Simulation summary

r2SCAN+rVV10 gives the etch step Cl2(g) → Cl (held as an anion, near the surface but with no covalent bond to it) + Cl (on the site's own Si and its neighbour Si), with the surface's Si-Si (the named bond) parted (the first reaction of Cl2 near the Si-Si dimer bond of (*Ge)(*Si)(*SiCl)SiCl; Ge in place of one of the site's Si neighbours) on Si(100)-(2×1), with one Cl on each dimer atom (1.18 nm² cell) a zero-point vibrational energy correction to the barrier from the adsorbed state of -0.01 eV, a zero-point contribution to the energy of the transition state above the separated reactants of 0.00 eV, a ZPE correction to the adsorption energy before reaction of 0.01 eV and a change in zero-point energy from the separated reactants to the product of 0.03 eV. DFT-PBEsol predicts that rutile TiO2 with 1 Zr for Ti in 8 formula units ((110) film clamped to the lattice of MoO2, space group Cm) (remark: not checked against measurements; for one orientation of the dopants) has a lowest optical phonon frequency ω(Γ) for the 24-atom cell with no LO-TO correction of 40 1/cm and a highest optic-mode wavenumber at the Brillouin-zone centre (cell of 24 atoms, LO–TO splitting omitted) of 812 1/cm. PBEsol ΔSCF on r2SCAN+rVV10 geometries gives a surface Zn atom (bonded to 3 O, and to F of the adsorbate; 1.5 Å below the adsorbate-free surface's top heavy atom) beside the adsorbed product of the step O-H* + WF6 → O-WF5* + HF on hydroxylated (0001) surface of wurtzite ZnO with 5.6 bridging OH groups per nm² (surface concentration Γ = 0.92 nm⁻²) (remark: its lab check passed, but had no case like this; the slab has an unscreened polarization field; the slab's own field lowers the top's lines by roughly 0.2 eV against the substrate's; the product may have lower forms) a Zn 2p3/2 binding energy shift relative to the substrate peak of 0.09 eV. DFT (LDA) gives antipolar orthorhombic (Pbca) HfO2 with Ce on 25% of the cation sites (stress-free, one quasi-random Hf24Ce8O64 cell) a shortest lattice parameter of the pseudocubic cell of 5.083 Å, a bpc (apc ≤ bpc ≤ cpc) of 5.111 Å and a longest pseudocubic lattice parameter of 5.241 Å. HSE06-D3(BJ)//r2SCAN+rVV10 gives the ligand transfer F* + SiCl(CH3)3 → Cl* + SiF(CH3)3, which hands Cl to a top Hf atom (originally bonded to 6 F) on HfF4(100) (1.52 nm² slab cell) (remark: not checked against measurements) an E_ads of the reactant prior to reaction (more negative = stronger binding) of -1.08 eV, a ΔEr from isolated reactants to desorbed products of -0.15 eV, a ΔE from separated reactants to adsorbed products, prior to desorption of -1.06 eV and an E_des of the gaseous product of 0.91 eV. rev-vdW-DF2 with spin-orbit coupling predicts that MoS2 (3 ML, layer sequence AbA BcB AbA) (stacking listed bottom to top, anions in uppercase) (remark: not checked against measurements) has a ΔV (electrostatic potential averaged over atomic sites, layer 2 − layer 1, counted from the bottom) of -51.3 mV and a ΔV (electrostatic potential averaged over atomic sites, layer 3 − layer 2, counted from the bottom) of 51.3 mV. DFT (LDA) gives a zb-AlN supercell with Zn substituted at 18.8% of the cation positions and 6.25% of the N positions emptied to compensate (fully relaxed, single Al39Zn9N45 SQS) (remark: not checked against measurements) an a-axis lattice constant of 4.402 Å. ωB97M-V/SMD//B3LYP-D4 gives the intermediate in the aqueous cleavage of the Ge-Si bond of Ge(SiH3)(OH)2-SiH3 (a cluster model of SiGe) by H2F3⁻ (3 further explicit waters, etchant at 1 mol/L, direct path with no adduct; at this point: with the bond broken and a new group on the center) an IAO-derived charge of the germanium center of 1.37 e, a net atomic charge of the leaving Si from IAO population analysis of -0.27 e and a Wiberg index of the Ge–F bond just formed of 0.60. optB88-vdW//rev-vdW-DF2 gives an adsorbed CH3C layer on the Si-terminated (210) surface of TiSi (lattice constants b < c < a) (slab cell with a surface area of 0.97 nm²) (remark: not checked against measurements) an average formation energy per adsorbed species at 1.0 per square nanometre, relative to CH4 and H2 in the gas phase of 1.66 eV, an average formation energy per adsorbed species at 2.1 per square nanometre, relative to CH4 and H2 in the gas phase of 1.66 eV, an average formation energy per adsorbed species at 3.1 per square nanometre, relative to CH4 and H2 in the gas phase of 1.65 eV, an average formation energy per adsorbed species at 4.1 per square nanometre, relative to CH4 and H2 in the gas phase of 1.65 eV, an average formation energy per adsorbed species at 5.1 per square nanometre, relative to CH4 and H2 in the gas phase of 1.77 eV and an average formation energy per adsorbed species at 6.2 per square nanometre, relative to CH4 and H2 in the gas phase of 1.86 eV. DFT-HSE06 predicts that interstitial H in amorphous InGaZnO4 of low density (5.53 g/cm³) (168-atom sample no. 2) (remark: a learned potential made the glass; the activation energy is too high, to judge by measurements) has a percolation threshold energy for long-range hopping above the most stable site, charge state +1 of 1.44 eV. r2SCAN+rVV10 predicts that an O atom (in C2H6O2Si; bonded to C and Si; accepting an H bond from O; one of 2 alike) of the adsorbed product of the step O-Si(nPr)(OMe)2* + H → O-Si(OMe)2* + C3H8 (earlier: Si(nPr)(OMe)3 binds at O-H and loses OMe as MeOH) on silanol-terminated SiO2 (α-cristobalite, (101) face) with 4.9 single ≡Si–OH sites per nm² (surface concentration Γ = 0.61 nm⁻²) (remark: the product may have lower forms) has an O-C bond distance of 1.44 Å, an O-Si bond distance of 1.64 Å, a H-bond distance as acceptor, measured to the H on the donor O of 1.89 Å and a vertical position with respect to the top non-H surface atom prior to adsorption of 1.4 Å. transition-state theory on optB88-vdW//r2SCAN+rVV10 gives the reaction Ru(dmbd)(CO)3 → Ru(dmbd)(CO)2* + CO* (Ru(dmbd)(CO)3 = tricarbonyl(2,3-dimethylbutadiene)ruthenium) at a full inhibitor layer of pyridine (bound by pyridine → C5H4N* + ½ H2; 4.5 per nm²), less one molecule per cell, on clean TiN(100) (1.78 nm² slab cell, gas phase at 10 Pa) (remark: not checked against measurements; its electronic state is in doubt; the product can fall back, so it assumes a further step that takes 1 s; with estimated vibrations) a log10 of the site-normalised net rate (s⁻¹) at 150 °C, parallel reactions not considered of -16.2, a log10 of the site-normalised net rate (s⁻¹) at 250 °C, parallel reactions not considered of -16.2 and a log10 of the site-normalised net rate (s⁻¹) at 350 °C, parallel reactions not considered of -16.2. DFT-HSE06 gives Al_Si in disilicon dinitride oxide (Cmc2_1) (most stable configuration of each charge state) (remark: the supercell may bias an open shell's anisotropy; not checked against measurements) a lowest principal elastic dipole moment at charge 0 (positive sign: defect expands the lattice) of 3.1 eV, an intermediate principal elastic dipole component, charge 0 (sign convention: positive = expansive) of 6.5 eV and a P1 in the 0 charge state (elastic dipole principal values ordered P1 ≥ P2 ≥ P3, positive for dilatation of the crystal) of 8.6 eV. ωB97M-V/SMD//B3LYP-D4 gives the aqueous cleavage of the Si-H bond of SiH-H on an edge of a ten-atom cage cut from silicon and capped with H, as on a (100) face (a cluster model of silicon) by OH⁻ (3 further explicit waters, etchant at 1 mol/L, associative path) (remark: this method missed its lab check; in ωB97M-V/SMD it lies below a neighboring minimum, so is no barrier from that side) a free energy of the third activated complex (H transfer) relative to the sum of the individual reactant free energies at 25 °C of 47.9 kJ mol⁻¹. ωB97X-D3(BJ) gives the transition state of the gas-phase ligand exchange Ru(C2H5)Cp(CO)2 + AlCl3 → Ru(C2H5)Cl(CO)2 + AlCpCl2 (singlet channel, step 1 out of 2) a Ru-C internuclear distance for the bond broken in going from reactants to products of 2.27 Å, a Mayer bond order of the Ru–C bond broken in the reaction of 1.05, an Al-Cl internuclear distance for the bond broken in going from reactants to products of 2.15 Å, a Mayer bond order of the Al–Cl bond broken in the reaction of 0.91, a distance between the Ru and Cl atoms that become bonded in the reaction of 2.79 Å and a ruthenium-chlorine bond order from Mayer analysis for the bond that the reaction forms of 0.30. transition-state theory on RPBE with r2SCAN+rVV10's prefactor predicts that a single Ru adatom on two layers of pseudomorphic Pt on Ru(0001) (remark: not checked against measurements; the adatom is metastable, as it's lower once it enters or rearranges the surface; the added element's arrangement is assumed) has a hop frequency per pathway in the easiest direction at 25 °C of 4.2e+09 s⁻¹, a hop frequency per pathway in the easiest direction at 100 °C of 1.5e+10 s⁻¹ and a hop frequency per pathway in the easiest direction at 250 °C of 6.5e+10 s⁻¹.